Within LAK + Landauer transport, the Σ9(221)[1-10] STGB in an fcc aluminum bicrystal (remark: the same calculation in r2SCAN missed its lab check) is found to have an area-specific resistance of 0.395 fΩ m², a mean probability of electron backscattering at the interface of 34.9 % and an area-normalized Landauer conductance of 0.8822 ×10¹⁵ S/m².
the fcc Ir(111) / about 10 Å of melt-quenched W2N / fcc Ir(111) junction (the lowest in energy of 3 small samples, listed from the bottom up, close-packed rows parallel, the two leads aligned) was studied in PBEsol + Landauer transport (remark: the same calculation in r2SCAN missed its lab check on sharp joins of pure metals; a learned potential made the glass), where its area-specific resistance equals 3.14 fΩ m², its mean probability of electron backscattering at the interface equals 85.8 % and its area-normalized Landauer conductance equals 0.2730 ×10¹⁵ S/m².
the bcc Mo(110) / 4 atomic planes of hcp Ti(0001) / fcc Cu(111) junction (films in order from the bottom, supercell of 10/9/12 surface cells, strained ≤ 1.9% to match, close-packed rows of each film at 0° then 29° to those of the film below) was studied in r2SCAN + Landauer transport (remark: this method missed its lab check on sharp joins of pure metals; an idealized interface), where its area-specific resistance equals 5.03 fΩ m², its average probability that an electron coming from the lower Mo is reflected equals 85.6 %, its R̄ (incident from top Cu) equals 84.8 % and its area-normalized Landauer conductance equals 0.1695 ×10¹⁵ S/m².
the (11-25)[1-100] symmetric tilt grain boundary of hcp Ti was studied in PBEsol + Landauer transport (remark: the same calculation in r2SCAN missed its lab check; a lower structure may exist; may depend on the cell's size; its magnetic state is unsure), where its area-specific resistance equals 3.52 fΩ m², its mean probability of electron backscattering at the interface equals 70.9 % and its area-normalized Landauer conductance equals 0.2011 ×10¹⁵ S/m².
the fcc Cu(111) / Mo-terminated A15 Mo3Al(001) junction (stack given from the bottom up, 18/4 in-plane cell matching, maximum strain 2.2%, parallel close-packed rows) was studied in LAK + Landauer transport (remark: the same calculation in r2SCAN missed its lab check on sharp joins of pure metals; an idealized interface), where its area-specific resistance equals 2.11 fΩ m², its average probability that an electron coming from the lower Cu is reflected equals 73.6 %, its average electron reflection probability on incidence from the upper Mo3Al equals 50.6 % and its area-normalized Landauer conductance equals 0.2940 ×10¹⁵ S/m².
the bcc Mo(110) / D019 Al3Y(0001) junction (stack order bottom → top, 20:4 coincidence-lattice match, strained by at most 2.4%, twist angle 24° between consecutive crystals' close-packed rows) was studied in PBEsol + Landauer transport (remark: the same calculation in r2SCAN missed its lab check on sharp joins of pure metals; an idealized interface), where its area-specific resistance equals 1.91 fΩ m², its average probability that an electron coming from the lower Mo is reflected equals 74.7 %, its average electron reflection probability on incidence from the upper Al3Y equals 43.8 % and its area-normalized Landauer conductance equals 0.3095 ×10¹⁵ S/m².
Within LAK + Landauer transport, the Σ19 (116)[1-10] symmetric tilt grain boundary in CsCl-type IrAl (remark: the same calculation in r2SCAN missed its lab check on pure metals' clean boundaries) is found to have an area-specific resistance of 7.12 fΩ m², a mean probability of electron backscattering at the interface of 67.1 % and an area-normalized Landauer conductance of 0.09423 ×10¹⁵ S/m².
Within LAK + Landauer transport, the interface between bcc Mo(110) and CsCl-structured NiAl(110) (stack order bottom → top, 6:4 coincidence-lattice match, strained by at most 2.5%, twist angle 16° between consecutive crystals' close-packed rows) (remark: the same calculation in r2SCAN missed its lab check on sharp joins of pure metals; an idealized interface) is found to have an area-specific resistance of 1.75 fΩ m², an average probability that an electron coming from the lower Mo is reflected of 65.6 %, an average electron reflection probability on incidence from the upper NiAl of 64.7 % and an area-normalized Landauer conductance of 0.3721 ×10¹⁵ S/m².
Within r2SCAN + Landauer transport, the Σ53 (6-41)[11-2] symmetric tilt grain boundary in bcc Mo (remark: this method missed its lab check; may not be converged) is found to have an area-specific resistance of 0.795 fΩ m², a mean probability of electron backscattering at the interface of 48.6 % and an area-normalized Landauer conductance of 0.6112 ×10¹⁵ S/m².
the fcc Rh(111) / one sheet of 2H-MoS2 / fcc Rh(111) junction (listed from the bottom up, matched at 4:3:4 surface cells, strained by up to 1.3%, each crystal's close-packed rows turned from the last one's by 30° then 30°, the two leads twinned, taking the sheet's zigzag rows) was studied in PBEsol + Landauer transport (remark: the same calculation in r2SCAN missed its lab check on sharp joins of pure metals; an idealized interface), where its area-specific resistance equals 1.76 fΩ m², its mean probability of electron backscattering at the interface equals 79.4 % and its area-normalized Landauer conductance equals 0.4503 ×10¹⁵ S/m².
the interface between bcc W(110) and fcc Cu(111) containing 7 carbon atoms per square nanometer (stack order bottom → top, 14:18 coincidence-lattice match, strained by at most 1.3%, twist angle 6° between consecutive crystals' close-packed rows) was studied in PBEsol with spin–orbit coupling + Landauer transport (remark: the same calculation in r2SCAN missed its lab check on sharp joins of pure metals; an idealized interface; a lower structure may exist), where its area-specific resistance equals 1.60 fΩ m², its average probability that an electron coming from the lower W is reflected equals 50.8 %, its R̄ (incident from top Cu) equals 66.9 % and its area-normalized Landauer conductance equals 0.3689 ×10¹⁵ S/m².
Within PBEsol with spin–orbit coupling + Landauer transport, the bcc W(110) / Pd3Si-terminated Fe2P-type Pd2Si(0001) junction (stack order bottom → top, 21:4 coincidence-lattice match, strained by at most 1.9%, twist angle 14° between consecutive crystals' close-packed rows) (remark: the same calculation in r2SCAN missed its lab check on sharp joins of pure metals; an idealized interface; may not be converged) is found to have an area-specific resistance of 3.32 fΩ m², an average probability that an electron coming from the lower W is reflected of 74.0 %, an average electron reflection probability on incidence from the upper Pd2Si of 58.2 % and an area-normalized Landauer conductance of 0.1990 ×10¹⁵ S/m².
Within LAK + Landauer transport, the Σ3 (22-1)/(001) [1-10] asymmetric tilt grain boundary in iridium, fcc phase (remark: the same calculation in r2SCAN missed its lab check) is found to have an area-specific resistance of 0.505 fΩ m², a mean electron reflectance with the (22-1) grain as the incident side of 48.9 %, a mean electron reflectance with the (001) grain as the incident side of 50.6 % and an area-normalized Landauer conductance of 0.9853 ×10¹⁵ S/m².
Within PBEsol + Landauer transport, the Σ51 (117)[1-10] symmetric tilt grain boundary in CsCl-type RhAl (remark: the same calculation in r2SCAN missed its lab check on pure metals' clean boundaries) is found to have an area-specific resistance of 2.05 fΩ m², a mean probability of electron backscattering at the interface of 49.1 % and an area-normalized Landauer conductance of 0.2399 ×10¹⁵ S/m².
Within r2SCAN + Landauer transport, the L12 Al3Sc(111) / Si-terminated fluorite NiSi2(111) junction (stack order bottom → top, 3:7 coincidence-lattice match, strained by at most 0.3%, twist angle 11° between consecutive crystals' close-packed rows) (remark: this method missed its lab check on sharp joins of pure metals; an idealized interface) is found to have an area-specific resistance of 2.49 fΩ m², an average interface reflection coefficient for electrons coming from the Al3Sc below of 56.7 %, an average electron reflection probability on incidence from the upper NiSi2 of 59.7 % and an area-normalized Landauer conductance of 0.2332 ×10¹⁵ S/m².
Within r2SCAN + Landauer transport, the CsCl-type NiAl(110)–rock-salt TaN(111)–CsCl-type NiAl(110) trilayer with 7 atomic planes of N-terminated TaN (films in order from the bottom, supercell of 8/11/8 surface cells, strained ≤ 2.4% to match, close-packed rows of each film at 8° then 8° to those of the film below) (remark: this method missed its lab check on sharp joins of pure metals; an idealized interface; a lower structure may exist) is found to have an area-specific resistance of 6.97 fΩ m², a mean probability of electron backscattering at the interface of 87.8 % and an area-normalized Landauer conductance of 0.1259 ×10¹⁵ S/m².